{"formula": "Bi4Te", "sg": "P3m1, trigonal", "xc": "r²SCAN+rVV10", "enthalpy of formation [eV/atom]": -0.07}